Formula & Case & Method & Remark & Isotropic Ge-73 hyperfine coupling of the atom with the most spin (charge state -1) [MHz] \\
\hline
Ge dangling bond with three Ge back-bonds in the presence of added OH, near the HfO$_2$/Ge(001) interface & interface 2 (lower Ge(001) face in contact with HfO$_2$), 0.6 Å into the Ge & HSE06 hybrid DFT & one site in one model; the passivant also bonds to other atoms; this method missed its lab check & -373.0 \\